* non-crystalline Zr2Al2O7, one N2 molecule, at one cell's bottleneck, in a ring of 3 Al, 2 Zr and 5 O atoms, centred 1.27 Å from the nearest atom of the undisturbed glass, closest contact N to O 2.07 Å, at the transition state: r2SCAN+rVV10 (remark: a learned potential made the glass; bonds of the glass change; for the intact gas, which may also react with the glass; the gas is partly an ion, which semilocal DFT favours; one of the path's saddles is unconfirmed, so the barrier may be too low; a lower path may be missing) total Bader charge of the molecule -0.32 e, length of the intramolecular bond (r_intra) 1.131 Å, max. atomic displ. (host atoms) 1.23 Å, host strain energy 3.05 eV, strain energy remaining after removal of the gas 0.06 eV
* the reaction Ru(MeCp)2* → Ru(cyclo[C(CH2)CHCHCHCH])(MeCp)* + H* on Ru(0001) precovered with 7.5 NH per nm², 1.59 nm² cell: rev-vdW-DF2 (remark: the layer has a lower arrangement that the search missed) d(C–H) at the transition state for the bond being cleaved 1.53 Å, magnitude of the TS imaginary frequency with the slab atoms held fixed 758 cm-1, net Bader charge of the adsorbate at the transition state -0.21 e, ZPE difference between transition state and initial state -0.21 eV
* tantalum disilicide (TaSi2) (No. 180): DFT-r2SCAN (remark: not checked against measurements) bulk Sharvin conductance per unit area in the [0001] direction at room temperature 0.333 ×10¹⁵ S/m²
* otherwise hydrogen-terminated Si(110) surface, band of the rock of GeH3 bonded to Ge (2 modes per cell) at the reacting site after the step GeH4(g) → GeH3* + H* (at two bonded surface atoms (bare Ge and bare Ge)), 1.3 nm² surface cell: DFT-PBEsol (remark: the product may have lower forms) intensity-weighted average harmonic wavenumber 443 cm-1